With transition-state theory on CCSD(T)//PBE0-D3(BJ), we obtain for the gas-phase reaction AsI3 + H2O → AsI2(OH) + HI (remark: not checked against measurements; the barrier from the reactants' complex may be much higher) a base-10 logarithm of the per-molecule reaction rate in s⁻¹ at 200 °C and p(co-reactant) = 100 Pa of -6.3, a base-10 logarithm of the per-molecule reaction rate in s⁻¹ at 300 °C and p(co-reactant) = 100 Pa of -4.7 and a base-10 logarithm of the per-molecule reaction rate in s⁻¹ at 400 °C and p(co-reactant) = 100 Pa of -3.6.

With transition-state theory on CCSD(T)//PBE0-D3(BJ), we obtain for the gas-phase reaction MoCpMe(CO)3 + H2 → MoCpH(CO)3 + CH4 (remark: not checked against measurements; oxidative addition wasn't searched) a base-10 logarithm of the per-molecule reaction rate in s⁻¹ at 200 °C and p(co-reactant) = 100 Pa of -17.6, a base-10 logarithm of the per-molecule reaction rate in s⁻¹ at 300 °C and p(co-reactant) = 100 Pa of -13.7 and a base-10 logarithm of the per-molecule reaction rate in s⁻¹ at 400 °C and p(co-reactant) = 100 Pa of -11.0.

With transition-state theory on ωB97M-V//PBE0-D3(BJ), we obtain for the gas-phase reaction Rh(MeCp)(chd) + H2 → RhH(chd) + MeCpH (chd: 1,3-cyclohexadiene) (remark: not checked against measurements; the saddle lies below the separated products; oxidative addition wasn't searched) a base-10 logarithm of the per-molecule reaction rate in s⁻¹ at 200 °C and p(co-reactant) = 100 Pa of -15.6, a base-10 logarithm of the per-molecule reaction rate in s⁻¹ at 300 °C and p(co-reactant) = 100 Pa of -12.1 and a base-10 logarithm of the per-molecule reaction rate in s⁻¹ at 400 °C and p(co-reactant) = 100 Pa of -9.7.

Calculations on the gas-phase reaction HfMe4 + NH3 → HfMe3(NH2) + CH4 with transition-state theory on CCSD(T)//PBE0-D3(BJ) (remark: not checked against measurements; the barrier from the reactants' complex may be much higher) yield a base-10 logarithm of the per-molecule reaction rate in s⁻¹ at 200 °C and p(co-reactant) = 100 Pa of -0.8, a base-10 logarithm of the per-molecule reaction rate in s⁻¹ at 300 °C and p(co-reactant) = 100 Pa of 0.0 and a base-10 logarithm of the per-molecule reaction rate in s⁻¹ at 400 °C and p(co-reactant) = 100 Pa of 0.5.

Calculations on the gas-phase reaction Sn(OEt)4 + HF → SnF(OEt)3 + EtOH with transition-state theory on r2SCAN-D4//PBE0-D3(BJ) (remark: not checked against measurements; the saddle lies below the separated products; the reactants first form a complex; the barrier from the reactants' complex may be much higher) yield a base-10 logarithm of the per-molecule reaction rate in s⁻¹ at 300 °C and p(co-reactant) = 100 Pa of 6.7 and a base-10 logarithm of the per-molecule reaction rate in s⁻¹ at 400 °C and p(co-reactant) = 100 Pa of 6.1.

Calculations on the gas-phase reaction IrCp(chd) + NH3 → Ir(NH2)(chd) + CpH (chd: 1,3-cyclohexadiene) with transition-state theory on ωB97M(2)//PBE0-D3(BJ) (remark: not checked against measurements; the saddle lies below the separated products; the barrier from the reactants' complex may be much higher) yield a base-10 logarithm of the per-molecule reaction rate in s⁻¹ at 200 °C and p(co-reactant) = 100 Pa of -17.2, a base-10 logarithm of the per-molecule reaction rate in s⁻¹ at 300 °C and p(co-reactant) = 100 Pa of -13.7 and a base-10 logarithm of the per-molecule reaction rate in s⁻¹ at 400 °C and p(co-reactant) = 100 Pa of -11.3.

Calculations on the gas-phase reaction Ni(dmamp)2 + H2 → NiH(dmamp) + Hdmamp (dmamp: 1-dimethylamino-2-methyl-2-propoxo) with transition-state theory on ωB97M(2)//PBE0-D3(BJ) (remark: not checked against measurements; the saddle lies below the separated products; far from the other functionals; a ground state's spin is unsure; the products need a change of spin; oxidative addition wasn't searched) yield a base-10 logarithm of the per-molecule reaction rate in s⁻¹ at 200 °C and p(co-reactant) = 100 Pa of -14.0, a base-10 logarithm of the per-molecule reaction rate in s⁻¹ at 300 °C and p(co-reactant) = 100 Pa of -10.8 and a base-10 logarithm of the per-molecule reaction rate in s⁻¹ at 400 °C and p(co-reactant) = 100 Pa of -8.6.

Calculations on the gas-phase reaction MoI4 + H2 → MoHI3 + HI with transition-state theory on CCSD(T)//PBE0-D3(BJ) (remark: not checked against measurements; oxidative addition wasn't searched) yield a base-10 logarithm of the per-molecule reaction rate in s⁻¹ at 200 °C and p(co-reactant) = 100 Pa of -9.0, a base-10 logarithm of the per-molecule reaction rate in s⁻¹ at 300 °C and p(co-reactant) = 100 Pa of -6.5 and a base-10 logarithm of the per-molecule reaction rate in s⁻¹ at 400 °C and p(co-reactant) = 100 Pa of -4.8.

With transition-state theory on PBE0-D3(BJ), we obtain for the gas-phase reaction SiF4 + H2S → SiF3(SH) + HF (remark: not checked against measurements; the barrier from the reactants' complex may be much higher) a base-10 logarithm of the per-molecule reaction rate in s⁻¹ at 200 °C and p(co-reactant) = 100 Pa of -13.7, a base-10 logarithm of the per-molecule reaction rate in s⁻¹ at 300 °C and p(co-reactant) = 100 Pa of -10.7 and a base-10 logarithm of the per-molecule reaction rate in s⁻¹ at 400 °C and p(co-reactant) = 100 Pa of -8.6.

With transition-state theory on PBE0-D3(BJ), we obtain for the gas-phase reaction NiF2 + SiH4 → NiHF + SiH3F (remark: not checked against measurements; oxidative addition wasn't searched) a base-10 logarithm of the per-molecule reaction rate in s⁻¹ at 200 °C and p(co-reactant) = 100 Pa of 4.1, a base-10 logarithm of the per-molecule reaction rate in s⁻¹ at 300 °C and p(co-reactant) = 100 Pa of 4.1 and a base-10 logarithm of the per-molecule reaction rate in s⁻¹ at 400 °C and p(co-reactant) = 100 Pa of 4.1.

With transition-state theory on PBE0-D3(BJ), we obtain for the gas-phase reaction Te(tBu)2 + NH3 → Te(tBu)(NH2) + isobutane (remark: not checked against measurements; the barrier from the reactants' complex may be much higher) a base-10 logarithm of the per-molecule reaction rate in s⁻¹ at 200 °C and p(co-reactant) = 100 Pa of -21.8, a base-10 logarithm of the per-molecule reaction rate in s⁻¹ at 300 °C and p(co-reactant) = 100 Pa of -17.6 and a base-10 logarithm of the per-molecule reaction rate in s⁻¹ at 400 °C and p(co-reactant) = 100 Pa of -14.5.

With transition-state theory on CCSD(T)//PBE0-D3(BJ), we obtain for the gas-phase reaction CuCp2 + H2O → CuCp(OH) + CpH (remark: not checked against measurements; the saddle lies below the separated products; a large T1 diagnostic; the program warned about an electronic state; the barrier from the reactants' complex may be much higher) a base-10 logarithm of the per-molecule reaction rate in s⁻¹ at 200 °C and p(co-reactant) = 100 Pa of -4.8, a base-10 logarithm of the per-molecule reaction rate in s⁻¹ at 300 °C and p(co-reactant) = 100 Pa of -3.5 and a base-10 logarithm of the per-molecule reaction rate in s⁻¹ at 400 °C and p(co-reactant) = 100 Pa of -2.6.

Calculations on the gas-phase reaction Ge(OiPr)4 + H2S → Ge(OiPr)3(SH) + iPrOH with transition-state theory on r2SCAN-D4//PBE0-D3(BJ) (remark: not checked against measurements; the barrier from the reactants' complex may be much higher) yield a base-10 logarithm of the per-molecule reaction rate in s⁻¹ at 200 °C and p(co-reactant) = 100 Pa of -4.3, a base-10 logarithm of the per-molecule reaction rate in s⁻¹ at 300 °C and p(co-reactant) = 100 Pa of -3.2 and a base-10 logarithm of the per-molecule reaction rate in s⁻¹ at 400 °C and p(co-reactant) = 100 Pa of -2.4.

Calculations on the gas-phase reaction IrCl3 + H2 → IrHCl2 + HCl with transition-state theory on ωB97M-V (remark: not checked against measurements; oxidative addition wasn't searched) yield a base-10 logarithm of the per-molecule reaction rate in s⁻¹ at 200 °C and p(co-reactant) = 100 Pa of 0.8, a base-10 logarithm of the per-molecule reaction rate in s⁻¹ at 300 °C and p(co-reactant) = 100 Pa of 1.5 and a base-10 logarithm of the per-molecule reaction rate in s⁻¹ at 400 °C and p(co-reactant) = 100 Pa of 2.0.

With transition-state theory on ωB97M-V//PBE0-D3(BJ), we obtain for the gas-phase reaction Hf(MeCp)2Me(OMe) + NH3 → Hf(MeCp)Me(NH2)(OMe) + MeCpH (remark: not checked against measurements; the barrier from the reactants' complex may be much higher) a base-10 logarithm of the per-molecule reaction rate in s⁻¹ at 200 °C and p(co-reactant) = 100 Pa of -12.8, a base-10 logarithm of the per-molecule reaction rate in s⁻¹ at 300 °C and p(co-reactant) = 100 Pa of -10.2 and a base-10 logarithm of the per-molecule reaction rate in s⁻¹ at 400 °C and p(co-reactant) = 100 Pa of -8.3.

Calculations on the gas-phase reaction Rh(Me-amd)(C2H4)2 + H2 → RhH(C2H4)2 + HMe-amd (Me-amd: N,N'-dimethylacetamidinato) with transition-state theory on ωB97M(2)//PBE0-D3(BJ) (remark: not checked against measurements; the saddle lies below the separated products; oxidative addition wasn't searched) yield a base-10 logarithm of the per-molecule reaction rate in s⁻¹ at 200 °C and p(co-reactant) = 100 Pa of -5.5, a base-10 logarithm of the per-molecule reaction rate in s⁻¹ at 300 °C and p(co-reactant) = 100 Pa of -4.0 and a base-10 logarithm of the per-molecule reaction rate in s⁻¹ at 400 °C and p(co-reactant) = 100 Pa of -3.0.

Calculations on the gas-phase reaction WCp2H2 + HF → WCp2HF + H2 with transition-state theory on r2SCAN-D4//PBE0-D3(BJ) (remark: not checked against measurements; the barrier from the reactants' complex may be much higher) yield a base-10 logarithm of the per-molecule reaction rate in s⁻¹ at 200 °C and p(co-reactant) = 100 Pa of -13.2, a base-10 logarithm of the per-molecule reaction rate in s⁻¹ at 300 °C and p(co-reactant) = 100 Pa of -10.3 and a base-10 logarithm of the per-molecule reaction rate in s⁻¹ at 400 °C and p(co-reactant) = 100 Pa of -8.2.

Calculations on the gas-phase reaction SnEt4 + H2S → SnEt3(SH) + C2H6 with transition-state theory on ωB97M(2)//PBE0-D3(BJ) (remark: not checked against measurements; the barrier from the reactants' complex may be much higher) yield a base-10 logarithm of the per-molecule reaction rate in s⁻¹ at 200 °C and p(co-reactant) = 100 Pa of -13.7, a base-10 logarithm of the per-molecule reaction rate in s⁻¹ at 300 °C and p(co-reactant) = 100 Pa of -10.8 and a base-10 logarithm of the per-molecule reaction rate in s⁻¹ at 400 °C and p(co-reactant) = 100 Pa of -8.8.

With transition-state theory on PBE0-D3(BJ), we obtain for the gas-phase reaction Cu(dmap)2 + H2 → CuH(dmap) + Hdmap (dmap: 1-dimethylamino-2-propoxo) (remark: not checked against measurements; the saddle lies below the separated products; oxidative addition wasn't searched) a base-10 logarithm of the per-molecule reaction rate in s⁻¹ at 200 °C and p(co-reactant) = 100 Pa of -6.8, a base-10 logarithm of the per-molecule reaction rate in s⁻¹ at 300 °C and p(co-reactant) = 100 Pa of -5.0 and a base-10 logarithm of the per-molecule reaction rate in s⁻¹ at 400 °C and p(co-reactant) = 100 Pa of -3.7.

Calculations on the gas-phase reaction Zr(NEt2)4 + H2S → Zr(NEt2)3(SH) + HNEt2 with transition-state theory on ωB97M(2)//PBE0-D3(BJ) (remark: not checked against measurements; the barrier from the reactants' complex may be much higher) yield a base-10 logarithm of the per-molecule reaction rate in s⁻¹ at 200 °C and p(co-reactant) = 100 Pa of 0.6, a base-10 logarithm of the per-molecule reaction rate in s⁻¹ at 300 °C and p(co-reactant) = 100 Pa of 0.7 and a base-10 logarithm of the per-molecule reaction rate in s⁻¹ at 400 °C and p(co-reactant) = 100 Pa of 0.8.

With transition-state theory on ωB97M-V//PBE0-D3(BJ), we obtain for the gas-phase reaction Sb(OMe)3 + NH3 → Sb(NH2)(OMe)2 + MeOH (remark: not checked against measurements; the barrier from the reactants' complex may be much higher) a base-10 logarithm of the per-molecule reaction rate in s⁻¹ at 200 °C and p(co-reactant) = 100 Pa of -4.2, a base-10 logarithm of the per-molecule reaction rate in s⁻¹ at 300 °C and p(co-reactant) = 100 Pa of -3.1 and a base-10 logarithm of the per-molecule reaction rate in s⁻¹ at 400 °C and p(co-reactant) = 100 Pa of -2.3.

Calculations on the gas-phase reaction WO2Cl2 + H2 → WO2HCl + HCl with transition-state theory on ωB97M(2)//PBE0-D3(BJ) (remark: not checked against measurements) yield a base-10 logarithm of the per-molecule reaction rate in s⁻¹ at 200 °C and p(co-reactant) = 100 Pa of -12.3, a base-10 logarithm of the per-molecule reaction rate in s⁻¹ at 300 °C and p(co-reactant) = 100 Pa of -9.4 and a base-10 logarithm of the per-molecule reaction rate in s⁻¹ at 400 °C and p(co-reactant) = 100 Pa of -7.4.

Calculations on the gas-phase reaction Sr(C5Me5)2 + H2O → Sr(C5Me5)(OH) + C5Me5H with transition-state theory on r2SCAN-D4//PBE0-D3(BJ) (remark: not checked against measurements; the saddle lies below the separated products; the reactants first form a complex; the barrier from the reactants' complex may be much higher) yield a base-10 logarithm of the per-molecule reaction rate in s⁻¹ at 200 °C and p(co-reactant) = 100 Pa of 4.2, a base-10 logarithm of the per-molecule reaction rate in s⁻¹ at 300 °C and p(co-reactant) = 100 Pa of 4.5 and a base-10 logarithm of the per-molecule reaction rate in s⁻¹ at 400 °C and p(co-reactant) = 100 Pa of 4.2.

With transition-state theory on r2SCAN-D4//PBE0-D3(BJ), we obtain for the gas-phase reaction TiCl4 + H2O → TiCl3(OH) + HCl (remark: not checked against measurements; the barrier from the reactants' complex may be much higher) a base-10 logarithm of the per-molecule reaction rate in s⁻¹ at 200 °C and p(co-reactant) = 100 Pa of -0.2, a base-10 logarithm of the per-molecule reaction rate in s⁻¹ at 300 °C and p(co-reactant) = 100 Pa of 0.5 and a base-10 logarithm of the per-molecule reaction rate in s⁻¹ at 400 °C and p(co-reactant) = 100 Pa of 0.9.

Calculations on the gas-phase reaction Rh(Me-amd)(cod) + H2 → RhH(cod) + HMe-amd (Me-amd: N,N'-dimethylacetamidinato, cod: 1,5-cyclooctadiene) with transition-state theory on PBE0-D3(BJ) (remark: not checked against measurements; the saddle lies below the separated products; oxidative addition wasn't searched) yield a base-10 logarithm of the per-molecule reaction rate in s⁻¹ at 200 °C and p(co-reactant) = 100 Pa of -3.7, a base-10 logarithm of the per-molecule reaction rate in s⁻¹ at 300 °C and p(co-reactant) = 100 Pa of -2.1 and a base-10 logarithm of the per-molecule reaction rate in s⁻¹ at 400 °C and p(co-reactant) = 100 Pa of -1.3.

Calculations on the gas-phase reaction Si(NMe2)4 + H2O → Si(NMe2)3(OH) + HNMe2 with transition-state theory on CCSD(T)//PBE0-D3(BJ) (remark: not checked against measurements; the barrier from the reactants' complex may be much higher) yield a base-10 logarithm of the per-molecule reaction rate in s⁻¹ at 200 °C and p(co-reactant) = 100 Pa of -9.8, a base-10 logarithm of the per-molecule reaction rate in s⁻¹ at 300 °C and p(co-reactant) = 100 Pa of -7.7 and a base-10 logarithm of the per-molecule reaction rate in s⁻¹ at 400 °C and p(co-reactant) = 100 Pa of -6.2.

Calculations on the gas-phase reaction CoCp2 + NH3 → CoCp(NH2) + CpH with transition-state theory on ωB97M-V//PBE0-D3(BJ) (remark: not checked against measurements; a ground state's spin is unsure; the products need a change of spin; the barrier from the reactants' complex may be much higher) yield a base-10 logarithm of the per-molecule reaction rate in s⁻¹ at 200 °C and p(co-reactant) = 100 Pa of -13.2, a base-10 logarithm of the per-molecule reaction rate in s⁻¹ at 300 °C and p(co-reactant) = 100 Pa of -10.4 and a base-10 logarithm of the per-molecule reaction rate in s⁻¹ at 400 °C and p(co-reactant) = 100 Pa of -8.4.

Calculations on the gas-phase reaction Sn(iPr)(NMe2)3 + NH3 → Sn(iPr)(NH2)(NMe2)2 + HNMe2 with transition-state theory on CCSD(T)//PBE0-D3(BJ) (remark: not checked against measurements; the barrier from the reactants' complex may be much higher) yield a base-10 logarithm of the per-molecule reaction rate in s⁻¹ at 200 °C and p(co-reactant) = 100 Pa of -3.8, a base-10 logarithm of the per-molecule reaction rate in s⁻¹ at 300 °C and p(co-reactant) = 100 Pa of -2.7 and a base-10 logarithm of the per-molecule reaction rate in s⁻¹ at 400 °C and p(co-reactant) = 100 Pa of -1.8.

Calculations on the gas-phase reaction HfCp2Me2 + HF → HfCp2MeF + CH4 with transition-state theory on r2SCAN-D4//PBE0-D3(BJ) (remark: not checked against measurements; the reactants first form a complex; the barrier from the reactants' complex may be much higher) yield a base-10 logarithm of the per-molecule reaction rate in s⁻¹ at 200 °C and p(co-reactant) = 100 Pa of 3.2, a base-10 logarithm of the per-molecule reaction rate in s⁻¹ at 300 °C and p(co-reactant) = 100 Pa of 3.0 and a base-10 logarithm of the per-molecule reaction rate in s⁻¹ at 400 °C and p(co-reactant) = 100 Pa of 2.9.

With transition-state theory on ωB97M-V//PBE0-D3(BJ), we obtain for the gas-phase reaction CuCp + H2O → Cu(OH) + CpH (remark: not checked against measurements; the saddle lies below the separated products; the barrier from the reactants' complex may be much higher) a base-10 logarithm of the per-molecule reaction rate in s⁻¹ at 200 °C and p(co-reactant) = 100 Pa of 0.2, a base-10 logarithm of the per-molecule reaction rate in s⁻¹ at 300 °C and p(co-reactant) = 100 Pa of 1.4 and a base-10 logarithm of the per-molecule reaction rate in s⁻¹ at 400 °C and p(co-reactant) = 100 Pa of 1.7.

With transition-state theory on CCSD(T)//PBE0-D3(BJ), we obtain for the gas-phase reaction ZnI2 + HF → ZnFI + HI (remark: not checked against measurements; the saddle lies below the separated products; the barrier from the reactants' complex may be much higher) a base-10 logarithm of the per-molecule reaction rate in s⁻¹ at 200 °C and p(co-reactant) = 100 Pa of -2.8, a base-10 logarithm of the per-molecule reaction rate in s⁻¹ at 300 °C and p(co-reactant) = 100 Pa of -1.5 and a base-10 logarithm of the per-molecule reaction rate in s⁻¹ at 400 °C and p(co-reactant) = 100 Pa of -0.6.

Calculations on the gas-phase reaction Ir(MeCp)(chd) + H2 → IrH(chd) + MeCpH (chd: 1,3-cyclohexadiene) with transition-state theory on ωB97M(2)//PBE0-D3(BJ) (remark: not checked against measurements; the saddle lies below the separated products; oxidative addition wasn't searched) yield a base-10 logarithm of the per-molecule reaction rate in s⁻¹ at 200 °C and p(co-reactant) = 100 Pa of -19.8, a base-10 logarithm of the per-molecule reaction rate in s⁻¹ at 300 °C and p(co-reactant) = 100 Pa of -14.5 and a base-10 logarithm of the per-molecule reaction rate in s⁻¹ at 400 °C and p(co-reactant) = 100 Pa of -10.8.